compound & space group & system & functional & remark & result \\
\hline
InP (F-43m) with O on 3.7% of the P sites (7.3×10²⁰ cm⁻³) & - & periodic array of neutral dopants, at the undoped r2SCAN+rVV10 lattice, no spin-orbit coupling & HSE06 on r²SCAN geometries & not checked against measurements; its carriers are neither clearly free nor bound; the conduction band edge is ill-defined & shift with doping of the lowest-lying state of the split conduction band minimum (CBM) -1.146 eV; spectral weight (split conduction band edge, lowest level) 37 %; energy shift on doping of the second-lowest component of the split conduction band minimum 0.349 eV; spectral weight (split conduction band edge, 2nd-lowest level) 59 % \\
4H-SiC & P63mc & P_C center, 4H polytype, charge +1, C3v symmetry, atom: the defect's P, with 4 Si as neighbours & DFT-r2SCAN & - & largest eigenvalue of the on-site force-constant matrix (all other atoms held fixed) 27.1 eV/Å²; self-force constant along the middle principal axis with the rest of the lattice frozen 26.5 eV/Å²; smallest eigenvalue of the on-site force-constant matrix with all other atoms held fixed 26.3 eV/Å² \\
ZnInGaO4 & R3m & vanadium-on-gallium substitution, ordered host, defect charge +2, defect density 1E20/cm³, carrier scattering of phonons omitted, direction-averaged & HSE06 (partly with r²SCAN force constants) + T-matrix and Boltzmann transport & the same calculation in r2SCAN missed its lab check on dopants that give free carriers; the real, disordered material conducts heat much less well & lattice thermal conductivity κL at 300 K in the mass-only approximation for defect scattering 25.2 W/(m K) \\
gas-phase dissociation Sn(tBu)(NMe2)2 → Sn(tBu)(NMe2) + NMe2 & - & - & ωB97M-V//ωB97X-D3(BJ) & not checked against measurements & bond strength (BDE, 0 K) 1.19 eV \\
methylated a-SiO2 representing SiOCH, with surface densities of 2.8 nm⁻² for Si-CH3 and 1.4 nm⁻² for OH & - & H2O adsorbed on a full inhibitor layer of acetic acid (bound by AcOH + OH* → C2H3O2* + H2O; 0.7 per nm²), 1.45 nm² supercell & HSE06-D3(BJ)//r²SCAN+rVV10 & r2SCAN+rVV10 missed its lab check on layers' densities and losses; one patch of a glass that a learned potential made; the slab may have a lower form & adsorption energy for molecular (undissociated) adsorption, negative if favourable -0.50 eV \\
SiBr2CH3* → CH3* + SiBr2* on Mo(110) & - & - & optB88-vdW//rev-vdW-DF2 & not checked against measurements & ΔE_rxn (species adsorbed separately) -1.28 eV \\
3-atom Ru cluster on β-Si3N4(0001) with 6.0 Si-H and 6.0 NH per nm² & - & energetically lowest form found, including reactive binding to the surface & r²SCAN+rVV10 & this method missed its lab check; it reacts with the surface, and a lower structure may well be missing & energy released per atom when isolated adatoms aggregate into the cluster (positive if exothermic) 1.49 eV; E_f/atom, referenced to the bulk metal 2.68 eV; per-atom atomisation energy of the adsorbed cluster into gas-phase atoms, leaving the clean slab 3.99 eV \\
gas-phase dissociative electron attachment e⁻ + NMe3 → NMe2 + CH3⁻ & - & parent molecule: trimethylamine & ωB97M-V//ωB97X-D3(BJ) & not checked against measurements & reaction threshold energy from thermochemistry at 0 K 3.23 eV \\
PH3 on amorphous HfO2 (6.7 F per nm²) & - & coverage 0.84 × 10¹⁴ cm⁻², molecular state & HSE06-D3//r²SCAN+rVV10 & not checked against measurements; one small patch, and a learned potential made the glass; the surface is metastable, as it has a lower form; a bond of the surface opens & E_ads (negative for stable adsorption) -0.94 eV \\
one K atom on a free-standing trigonal-prismatic (1H) WSe2 monolayer missing one Se atom from its upper face & - & - & RPBE on r²SCAN+rVV10 geometries & not checked against measurements & activation energy for passing through the sheet from above, starting from the landing site 8.67 eV; penetration barrier from below, relative to the landing site 8.19 eV \\
TiN & Fm-3m & isolated 0.61 nm thick (111) slab, 5-atomic-layer slab with two Ti-terminated surfaces & PBEsol on rescaled r²SCAN geometries & this method missed its lab check on elements' work functions & workfunction ϕ 4.56 eV \\
Cu substituting for Si at the Σ13 (510)[001] symmetric tilt grain boundary in diamond-cubic Si & - & substituting on the most compressed Si site, charge 0, one solute atom per 1.51 nm² & DFT-r2SCAN & not checked against measurements & solute binding energy relative to a substitutional site in bulk Si, negative if bound -0.49 eV \\
polar o-HfO2 (Pca2_1) with a cation sublattice that is 6.25% Mo and 3.12% vacant, the vacancies compensating the Mo & - & zero stress, single Hf29Mo2O64 SQS, lowest-energy unconstrained switching path found, 32 f.u. reversed & HSE06 on r²SCAN+rVV10 geometries & not checked against measurements; the saddle is unconfirmed & barrier height for polarization switching 34.0 meV per formula unit \\
cluster of 4 Au atoms on Pt(111) & - & lowest-lying isomer found, unreacted with the support & DFT-PBEsol & the same calculation in r2SCAN+rVV10 missed its lab check; a larger cell may hold a lower, longer shape & energy released per atom when isolated adatoms aggregate into the cluster (positive if exothermic) 0.26 eV; binding energy of one atom to the rest of the adsorbed cluster, relative to an isolated adatom (positive if bound) 0.44 eV; E_f/atom, referenced to the bulk metal 0.25 eV; per-atom atomisation energy of the adsorbed cluster into gas-phase atoms, leaving the clean slab 3.48 eV; fragmentation energy into adsorbed clusters of 2 and 2 atoms 0.61 eV \\
gas-phase dissociation GeCl2(NHMe2)⁺ → GeCl(NHMe2) + Cl⁺ & - & - & ωB97M-V//ωB97X-D3(BJ) & not checked against measurements & energy change on dissociation at 0 K 8.83 eV \\
Si–H bond cleavage in the silicon cluster model Si(SiH3)2F-H by OH⁻ in aqueous solution & - & extra explicit waters: 3, etchant: 1 M, mechanism: associative & PBE0-D3(BJ)/SMD//B3LYP-D4 & this method missed its lab check & Gibbs energy of activation at 25 °C taken as the largest increase from the reactants or any preceding minimum 37.6 kJ/mol; log₁₀(k_TST/s⁻¹) per bond (25 °C, [etchant] = 1 M) 6.2 \\